Relaxed structures from a DFT study of H on N's site at the threading edge (a-type) dislocation in GaN (P63mc)

They can include metastable forms and reference structures, such as a clean host or a free molecule. Learned potentials proposed many of the starting structures, and made any amorphous part.

The defect in the dipole's cell (Ga340HN339), relaxed in r2SCAN:
680
Lattice="27.1075 0 -0.0001 1.6682 27.6389 -0.0003 0 0 10.3674" pbc="T T T"
Ga 19.449 0.169 0.002
Ga 22.793 0.18 0
Ga 16.072 0.315 0.002
Ga 12.665 0.531 0.002
Ga 5.906 0.693 -0.001
Ga 9.273 0.696 0.001
Ga 7.598 3.464 -0.001
Ga 18.041 8.448 -0.001
Ga 19.648 11.2 0
Ga 16.617 11.343 0
Ga 21.194 13.952 -0.001
Ga 18.19 14.1 0
Ga 15.204 14.303 0
Ga 19.761 16.849 0.001
Ga 16.79 17.063 0.006
Ga 13.787 17.256 0.003
Ga 10.733 17.383 0
Ga 21.329 19.746 0.032
Ga 18.467 19.808 0.003
Ga 15.44 19.988 0.007
Ga 12.343 20.116 0.003
Ga 9.207 20.175 -0.001
Ga 20.795 22.183 0.032
Ga 17.373 22.636 0.008
Ga 14.103 22.801 0.003
Ga 10.853 22.896 0
Ga 22.781 25.003 0.01
Ga 19.352 25.141 0.006
Ga 15.926 25.407 0.006
Ga 9.246 25.632 -0.001
Ga 12.567 25.57 0.002
Ga 24.099 19.578 0.075
Ga 24.974 22.461 0.084
N 21.163 8.388 1.948
N 24.298 8.413 1.946
N 18.038 8.455 1.948
N 27.41 8.533 1.944
N 14.951 8.603 1.947
N 3.337 8.751 1.937
N 11.938 8.814 1.935
N 6.164 9.157 1.89
N 9.123 9.2 1.885
N 19.649 11.206 1.941
N 22.712 11.171 1.938
N 25.765 11.263 1.936
N 16.622 11.361 1.943
N 1.657 11.482 1.936
N 13.631 11.565 1.94
N 4.591 11.788 1.921
N 10.697 11.839 1.922
N 7.639 11.933 1.916
N 21.19 13.941 1.93
N 24.222 13.977 1.925
N 18.197 14.114 1.94
N 27.197 14.218 1.933
N 15.216 14.329 1.943
N 3.06 14.479 1.93
N 12.237 14.543 1.936
N 6.101 14.639 1.929
N 9.187 14.659 1.931
N 22.706 16.627 1.883
N 19.76 16.841 1.933
N 25.639 16.941 1.925
N 16.797 17.091 1.948
N 1.51 17.195 1.931
N 13.794 17.277 1.944
N 4.554 17.358 1.935
N 7.644 17.425 1.938
N 10.738 17.396 1.941
N 18.471 19.831 1.945
N 26.974 19.902 1.918
N 15.439 20.001 1.95
N 2.933 20.062 1.936
N 12.344 20.121 1.949
N 6.06 20.156 1.942
N 9.208 20.176 1.946
N 28.156 22.666 1.947
N 4.34 22.82 1.95
N 19.447 0.158 1.97
N 22.793 0.166 1.967
N 16.07 0.294 1.968
N 26.195 0.314 1.961
N 2.5 0.498 1.962
N 12.668 0.498 1.968
N 5.905 0.669 1.969
N 9.273 0.674 1.971
N 17.819 2.928 1.964
N 21.128 2.879 1.962
N 24.447 2.92 1.961
N 0.712 3.055 1.961
N 14.467 3.069 1.964
N 4.131 3.249 1.966
N 11.059 3.273 1.969
N 7.598 3.453 1.981
N 19.518 5.634 1.957
N 22.77 5.621 1.956
N 16.257 5.723 1.959
N 26.043 5.688 1.957
N 2.261 5.841 1.961
N 12.949 5.886 1.962
N 5.678 6.111 1.973
N 9.537 6.162 1.972
N 21.37 19.586 2.015
N 24.003 19.669 1.97
N 24.826 22.456 1.972
N 17.421 22.611 1.975
N 14.116 22.787 1.962
N 7.604 22.895 1.953
N 10.857 22.884 1.957
N 22.784 25.024 1.98
N 19.345 25.149 1.974
N 26.25 25.216 1.958
N 2.552 25.403 1.957
N 15.93 25.374 1.969
N 12.57 25.547 1.965
N 5.919 25.558 1.959
N 9.247 25.612 1.963
N 20.878 22.347 2.078
Ga 22.712 18.382 2.529
Ga 19.465 2.014 2.591
Ga 22.792 2.018 2.59
Ga 16.114 2.142 2.592
Ga 26.16 2.15 2.591
Ga 2.458 2.334 2.594
Ga 12.722 2.342 2.595
Ga 5.892 2.525 2.598
Ga 9.3 2.534 2.598
Ga 21.14 4.723 2.591
Ga 17.867 4.774 2.591
Ga 24.42 4.762 2.59
Ga 0.633 4.889 2.591
Ga 14.563 4.91 2.591
Ga 4.023 5.083 2.596
Ga 11.178 5.114 2.595
Ga 7.587 5.316 2.635
Ga 19.58 7.475 2.593
Ga 22.739 7.462 2.591
Ga 25.895 7.526 2.591
Ga 16.442 7.563 2.593
Ga 1.908 7.664 2.592
Ga 13.351 7.711 2.593
Ga 4.935 7.877 2.593
Ga 10.348 7.92 2.591
Ga 21.172 10.222 2.592
Ga 24.265 10.247 2.59
Ga 18.091 10.292 2.593
Ga 15.058 10.447 2.592
Ga 27.331 10.37 2.589
Ga 3.229 10.592 2.586
Ga 12.066 10.654 2.587
Ga 6.148 10.952 2.586
Ga 9.148 10.986 2.585
Ga 19.65 13.029 2.591
Ga 22.716 12.992 2.587
Ga 25.773 13.089 2.585
Ga 16.643 13.201 2.591
Ga 1.654 13.323 2.584
Ga 13.658 13.409 2.589
Ga 4.621 13.602 2.586
Ga 10.683 13.649 2.589
Ga 7.648 13.732 2.587
Ga 21.185 15.743 2.585
Ga 24.25 15.783 2.576
Ga 18.206 15.946 2.587
Ga 27.205 16.056 2.581
Ga 15.235 16.173 2.592
Ga 3.076 16.307 2.584
Ga 12.234 16.37 2.592
Ga 6.114 16.457 2.587
Ga 9.184 16.477 2.59
Ga 19.837 18.662 2.572
Ga 25.578 18.784 2.574
Ga 16.897 18.935 2.596
Ga 1.444 19.031 2.58
Ga 13.856 19.112 2.593
Ga 4.519 19.187 2.585
Ga 10.761 19.225 2.591
Ga 7.638 19.252 2.588
Ga 19.034 21.606 2.575
Ga 26.531 21.697 2.573
Ga 15.708 21.821 2.587
Ga 2.732 21.884 2.579
Ga 5.989 21.986 2.585
Ga 9.225 22.008 2.588
Ga 12.457 21.951 2.59
Ga 21.03 24.202 2.578
Ga 24.569 24.246 2.574
Ga 17.578 24.44 2.591
Ga 28 24.488 2.577
Ga 14.207 24.621 2.592
Ga 4.268 24.651 2.584
Ga 7.592 24.731 2.588
Ga 10.892 24.721 2.591
Ga 22.79 26.898 2.588
Ga 19.398 27.005 2.585
Ga 26.195 27.044 2.589
Ga 2.5 27.234 2.589
Ga 15.992 27.213 2.594
Ga 5.9 27.399 2.59
Ga 12.605 27.392 2.593
Ga 9.256 27.459 2.592
Ga 7.655 8.448 2.716
Ga 22.57 21.121 2.671
N 22.723 18.341 4.448
N 21.141 4.737 4.549
N 24.419 4.779 4.548
N 0.628 4.911 4.55
N 19.582 7.474 4.54
N 22.738 7.462 4.539
N 25.889 7.525 4.536
N 16.451 7.557 4.538
N 1.892 7.655 4.531
N 13.373 7.697 4.532
N 4.905 7.852 4.523
N 10.388 7.891 4.52
N 7.662 8.154 4.509
N 21.17 10.211 4.534
N 24.27 10.235 4.532
N 18.086 10.276 4.535
N 15.052 10.424 4.534
N 27.341 10.352 4.53
N 3.241 10.57 4.526
N 12.06 10.633 4.527
N 6.167 10.907 4.505
N 9.137 10.945 4.502
N 19.639 13.008 4.529
N 22.719 12.974 4.525
N 25.79 13.066 4.523
N 16.624 13.172 4.533
N 1.676 13.297 4.525
N 13.642 13.386 4.532
N 4.64 13.577 4.519
N 10.67 13.625 4.522
N 7.651 13.71 4.516
N 21.178 15.715 4.52
N 24.265 15.751 4.509
N 18.174 15.901 4.527
N 27.227 16.021 4.52
N 15.221 16.149 4.536
N 3.091 16.286 4.524
N 6.12 16.443 4.526
N 12.223 16.351 4.533
N 9.181 16.462 4.528
N 19.753 18.578 4.501
N 25.61 18.713 4.495
N 16.889 18.913 4.543
N 1.446 19.012 4.525
N 13.852 19.098 4.542
N 4.519 19.179 4.531
N 7.637 19.247 4.535
N 10.759 19.217 4.539
N 26.53 21.692 4.543
N 2.721 21.891 4.543
N 5.985 21.994 4.543
N 9.225 22.014 4.546
N 24.549 24.301 4.546
N 27.993 24.518 4.545
N 4.266 24.675 4.548
N 19.464 2.039 4.557
N 22.794 2.042 4.555
N 16.11 2.174 4.556
N 26.161 2.178 4.553
N 2.459 2.368 4.557
N 12.72 2.372 4.56
N 5.895 2.55 4.567
N 9.299 2.556 4.568
N 17.87 4.789 4.55
N 14.568 4.929 4.551
N 4.02 5.11 4.559
N 11.184 5.138 4.56
N 7.593 5.327 4.593
N 18.989 21.609 4.563
N 15.704 21.824 4.555
N 12.458 21.956 4.55
N 21.004 24.27 4.563
N 17.574 24.471 4.564
N 14.207 24.642 4.558
N 7.593 24.75 4.551
N 10.892 24.738 4.554
N 22.784 26.927 4.564
N 19.389 27.055 4.558
N 26.191 27.072 4.557
N 15.989 27.247 4.56
N 2.501 27.267 4.553
N 5.903 27.427 4.556
N 12.602 27.417 4.56
N 9.257 27.481 4.559
N 23.119 21.278 4.686
Ga 24.031 19.54 5.114
Ga 24.741 22.444 5.11
Ga 19.448 0.191 5.186
Ga 22.797 0.193 5.182
Ga 16.06 0.338 5.188
Ga 26.193 0.34 5.182
Ga 2.5 0.529 5.182
Ga 12.663 0.532 5.186
Ga 5.905 0.691 5.183
Ga 9.272 0.695 5.185
Ga 21.131 2.899 5.182
Ga 24.45 2.943 5.18
Ga 17.818 2.952 5.182
Ga 0.711 3.083 5.181
Ga 14.465 3.099 5.182
Ga 4.131 3.282 5.181
Ga 11.057 3.307 5.181
Ga 7.597 3.464 5.183
Ga 19.52 5.642 5.18
Ga 22.77 5.63 5.18
Ga 16.262 5.731 5.178
Ga 26.04 5.7 5.177
Ga 2.255 5.853 5.173
Ga 12.955 5.896 5.172
Ga 5.679 6.135 5.17
Ga 9.532 6.193 5.168
Ga 18.039 8.444 5.183
Ga 21.163 8.382 5.182
Ga 24.298 8.406 5.181
Ga 27.408 8.52 5.181
Ga 14.956 8.585 5.182
Ga 3.332 8.73 5.18
Ga 11.948 8.791 5.179
Ga 6.2 9.1 5.16
Ga 9.097 9.145 5.156
Ga 19.644 11.187 5.185
Ga 22.715 11.155 5.183
Ga 25.776 11.245 5.181
Ga 16.612 11.336 5.184
Ga 1.67 11.459 5.177
Ga 13.623 11.541 5.18
Ga 4.614 11.76 5.173
Ga 10.68 11.811 5.175
Ga 7.642 11.909 5.172
Ga 21.186 13.914 5.185
Ga 24.236 13.951 5.181
Ga 18.177 14.076 5.187
Ga 27.218 14.189 5.175
Ga 15.2 14.303 5.183
Ga 3.08 14.457 5.176
Ga 12.22 14.521 5.182
Ga 6.111 14.623 5.177
Ga 9.181 14.643 5.179
Ga 22.721 16.598 5.195
Ga 19.723 16.76 5.195
Ga 25.66 16.899 5.175
Ga 16.782 17.063 5.187
Ga 1.522 17.175 5.175
Ga 4.56 17.347 5.179
Ga 13.783 17.257 5.188
Ga 7.644 17.416 5.181
Ga 10.731 17.384 5.184
Ga 18.471 19.793 5.212
Ga 26.956 19.882 5.176
Ga 15.439 19.987 5.193
Ga 2.923 20.058 5.176
Ga 12.343 20.116 5.187
Ga 6.055 20.156 5.18
Ga 9.205 20.175 5.183
Ga 20.559 22.542 5.244
Ga 17.379 22.639 5.193
Ga 28.123 22.684 5.172
Ga 4.327 22.836 5.177
Ga 14.111 22.801 5.187
Ga 7.6 22.908 5.181
Ga 10.855 22.895 5.184
Ga 22.791 25.062 5.194
Ga 19.314 25.232 5.202
Ga 26.231 25.225 5.181
Ga 2.543 25.428 5.178
Ga 15.922 25.409 5.19
Ga 5.916 25.58 5.18
Ga 9.245 25.631 5.183
Ga 12.567 25.569 5.186
Ga 21.311 19.205 5.255
N 24.019 19.632 7.039
Ga 22.779 21.251 6.971
N 26.186 0.301 7.147
N 2.497 0.494 7.146
N 17.819 2.928 7.148
N 21.128 2.877 7.146
N 24.446 2.918 7.145
N 0.709 3.051 7.145
N 14.467 3.069 7.149
N 19.518 5.634 7.141
N 22.77 5.621 7.14
N 16.257 5.723 7.143
N 26.043 5.688 7.141
N 2.26 5.84 7.145
N 12.949 5.886 7.147
N 21.163 8.39 7.132
N 24.298 8.414 7.13
N 18.038 8.456 7.133
N 27.409 8.534 7.128
N 14.951 8.603 7.131
N 3.337 8.751 7.12
N 11.938 8.814 7.119
N 6.163 9.157 7.074
N 9.123 9.2 7.069
N 19.651 11.211 7.126
N 22.711 11.175 7.123
N 25.763 11.268 7.121
N 16.624 11.364 7.128
N 1.656 11.482 7.119
N 13.631 11.565 7.123
N 4.59 11.788 7.105
N 10.698 11.839 7.105
N 7.638 11.933 7.1
N 21.192 13.954 7.116
N 24.216 13.99 7.112
N 18.2 14.121 7.126
N 27.196 14.217 7.115
N 15.217 14.329 7.126
N 3.059 14.479 7.114
N 12.237 14.543 7.12
N 6.101 14.639 7.113
N 9.187 14.659 7.115
N 22.702 16.689 7.112
N 19.761 16.863 7.123
N 25.639 16.942 7.108
N 16.798 17.089 7.128
N 1.508 17.195 7.114
N 13.795 17.277 7.128
N 4.552 17.359 7.119
N 7.644 17.425 7.122
N 10.738 17.396 7.125
N 21.361 19.602 7.053
N 18.473 19.825 7.137
N 26.962 19.896 7.11
N 15.441 20.001 7.134
N 2.927 20.061 7.118
N 12.344 20.121 7.132
N 6.058 20.156 7.125
N 9.207 20.176 7.129
N 20.884 22.36 7.112
N 24.65 22.403 7.086
N 17.42 22.611 7.145
N 28.112 22.658 7.126
N 4.327 22.818 7.132
N 14.116 22.787 7.143
N 7.6 22.894 7.136
N 10.855 22.883 7.14
N 26.221 25.177 7.149
N 2.542 25.394 7.139
N 12.57 25.546 7.149
N 5.915 25.555 7.143
N 9.245 25.611 7.146
N 19.445 0.158 7.154
N 22.789 0.162 7.15
N 16.071 0.292 7.154
N 12.668 0.498 7.152
N 5.904 0.668 7.152
N 9.273 0.673 7.155
N 4.13 3.248 7.15
N 11.059 3.273 7.152
N 7.597 3.452 7.165
N 5.677 6.111 7.157
N 9.537 6.161 7.156
N 22.774 25.026 7.167
N 19.347 25.143 7.168
N 15.93 25.373 7.151
Ga 26.48 21.683 7.729
Ga 19.464 2.013 7.777
Ga 22.792 2.015 7.775
Ga 16.115 2.14 7.778
Ga 26.156 2.142 7.774
Ga 2.456 2.332 7.777
Ga 12.722 2.341 7.779
Ga 5.891 2.525 7.781
Ga 9.3 2.534 7.782
Ga 21.14 4.722 7.775
Ga 17.867 4.774 7.775
Ga 24.42 4.761 7.774
Ga 0.631 4.886 7.774
Ga 14.563 4.91 7.775
Ga 4.022 5.082 7.78
Ga 11.179 5.114 7.779
Ga 7.586 5.316 7.819
Ga 19.58 7.476 7.777
Ga 22.739 7.462 7.776
Ga 25.894 7.526 7.775
Ga 16.443 7.564 7.777
Ga 1.907 7.664 7.776
Ga 13.351 7.712 7.777
Ga 4.935 7.876 7.777
Ga 10.348 7.92 7.775
Ga 21.172 10.224 7.777
Ga 24.264 10.249 7.775
Ga 18.093 10.295 7.778
Ga 15.059 10.448 7.776
Ga 27.33 10.372 7.774
Ga 3.228 10.591 7.77
Ga 12.066 10.654 7.771
Ga 6.148 10.952 7.77
Ga 9.148 10.986 7.769
Ga 19.654 13.037 7.778
Ga 22.715 12.998 7.774
Ga 25.768 13.096 7.771
Ga 16.645 13.204 7.777
Ga 1.653 13.323 7.767
Ga 13.658 13.409 7.773
Ga 4.62 13.602 7.77
Ga 10.683 13.649 7.773
Ga 7.648 13.732 7.771
Ga 21.187 15.76 7.777
Ga 24.243 15.801 7.77
Ga 18.21 15.955 7.784
Ga 27.204 16.055 7.763
Ga 15.236 16.172 7.777
Ga 3.075 16.307 7.768
Ga 12.234 16.37 7.776
Ga 6.113 16.458 7.771
Ga 9.184 16.477 7.773
Ga 22.719 18.48 7.784
Ga 19.853 18.692 7.808
Ga 25.56 18.782 7.754
Ga 16.893 18.927 7.785
Ga 1.44 19.03 7.763
Ga 13.855 19.111 7.779
Ga 4.516 19.188 7.768
Ga 10.76 19.225 7.775
Ga 7.636 19.253 7.771
Ga 19.004 21.594 7.799
Ga 15.703 21.82 7.779
Ga 2.714 21.881 7.756
Ga 5.983 21.985 7.766
Ga 9.223 22.008 7.771
Ga 12.455 21.951 7.774
Ga 21.045 24.185 7.804
Ga 24.533 24.211 7.757
Ga 17.573 24.439 7.785
Ga 27.99 24.48 7.763
Ga 4.264 24.649 7.767
Ga 14.206 24.621 7.778
Ga 7.59 24.731 7.772
Ga 10.891 24.721 7.775
Ga 22.786 26.897 7.78
Ga 19.4 27.001 7.785
Ga 26.183 27.024 7.768
Ga 2.496 27.228 7.771
Ga 15.992 27.212 7.779
Ga 5.899 27.397 7.774
Ga 12.604 27.392 7.777
Ga 9.256 27.458 7.776
Ga 7.655 8.448 7.899
N 19.465 2.025 9.742
N 22.792 2.033 9.739
N 16.117 2.16 9.742
N 26.159 2.177 9.736
N 2.459 2.37 9.74
N 12.722 2.371 9.744
N 21.141 4.734 9.733
N 17.871 4.784 9.734
N 24.418 4.777 9.732
N 0.627 4.911 9.733
N 14.572 4.925 9.735
N 4.02 5.111 9.742
N 11.186 5.138 9.743
N 19.584 7.475 9.724
N 22.737 7.463 9.723
N 25.887 7.527 9.72
N 16.454 7.557 9.723
N 1.89 7.657 9.715
N 13.375 7.697 9.716
N 4.905 7.853 9.706
N 10.388 7.891 9.703
N 7.662 8.154 9.693
N 21.172 10.217 9.718
N 24.267 10.241 9.716
N 18.091 10.282 9.72
N 15.056 10.427 9.719
N 27.335 10.358 9.714
N 3.24 10.571 9.71
N 12.061 10.633 9.711
N 6.167 10.906 9.688
N 9.137 10.944 9.686
N 19.651 13.026 9.715
N 22.717 12.99 9.71
N 25.777 13.084 9.708
N 16.636 13.182 9.718
N 1.673 13.297 9.709
N 13.646 13.385 9.716
N 4.64 13.576 9.703
N 10.671 13.625 9.706
N 7.652 13.71 9.7
N 21.191 15.76 9.699
N 24.24 15.803 9.696
N 18.205 15.932 9.719
N 27.228 16.022 9.703
N 15.227 16.147 9.721
N 3.094 16.283 9.707
N 6.123 16.441 9.709
N 12.225 16.35 9.717
N 9.183 16.462 9.712
N 22.695 18.549 9.699
N 19.847 18.661 9.727
N 25.616 18.726 9.693
N 16.884 18.902 9.725
N 1.467 19.004 9.705
N 13.851 19.096 9.726
N 4.528 19.176 9.714
N 7.64 19.245 9.718
N 10.759 19.216 9.722
N 18.894 21.627 9.749
N 26.627 21.7 9.7
N 15.678 21.826 9.741
N 2.753 21.889 9.719
N 5.994 21.993 9.725
N 9.225 22.014 9.729
N 12.45 21.956 9.733
N 24.562 24.234 9.735
N 17.565 24.471 9.748
N 28.009 24.522 9.729
N 14.205 24.644 9.742
N 4.272 24.677 9.731
N 10.892 24.739 9.737
N 7.595 24.751 9.734
N 26.189 27.066 9.734
N 15.989 27.246 9.744
N 2.503 27.271 9.735
N 5.904 27.429 9.739
N 12.602 27.418 9.744
N 9.258 27.482 9.742
N 5.895 2.551 9.751
N 9.299 2.557 9.752
N 7.594 5.328 9.776
N 21.027 24.124 9.777
N 22.787 26.891 9.752
N 19.403 27.008 9.751
H 23.956 21.178 9.865
Ga 6.2 9.1 10.344
Ga 9.098 9.145 10.34
Ga 22.7 16.727 10.339
Ga 26.194 0.34 10.365
Ga 2.502 0.532 10.366
Ga 17.821 2.945 10.366
Ga 21.13 2.893 10.365
Ga 24.448 2.94 10.364
Ga 0.71 3.083 10.364
Ga 14.469 3.093 10.365
Ga 4.131 3.283 10.365
Ga 11.059 3.307 10.365
Ga 19.521 5.641 10.364
Ga 22.769 5.63 10.363
Ga 16.264 5.73 10.362
Ga 26.039 5.7 10.361
Ga 2.253 5.854 10.357
Ga 12.957 5.894 10.356
Ga 5.679 6.136 10.354
Ga 9.533 6.192 10.352
Ga 21.164 8.386 10.366
Ga 24.297 8.41 10.364
Ga 27.406 8.524 10.364
Ga 14.958 8.586 10.366
Ga 3.332 8.731 10.363
Ga 11.95 8.79 10.363
Ga 22.714 11.167 10.366
Ga 25.77 11.256 10.363
Ga 1.669 11.459 10.361
Ga 13.624 11.541 10.364
Ga 4.614 11.759 10.357
Ga 10.681 11.81 10.358
Ga 7.642 11.908 10.356
Ga 24.223 13.988 10.361
Ga 27.217 14.191 10.36
Ga 3.08 14.455 10.36
Ga 12.223 14.52 10.366
Ga 6.112 14.622 10.361
Ga 9.182 14.642 10.362
Ga 25.666 16.905 10.358
Ga 1.527 17.171 10.359
Ga 4.563 17.345 10.362
Ga 7.646 17.415 10.364
Ga 26.992 19.883 10.35
Ga 2.937 20.057 10.361
Ga 6.061 20.156 10.364
Ga 28.182 22.69 10.356
Ga 4.344 22.838 10.36
Ga 7.604 22.908 10.364
Ga 26.249 25.229 10.365
Ga 2.552 25.436 10.363
Ga 5.919 25.582 10.364
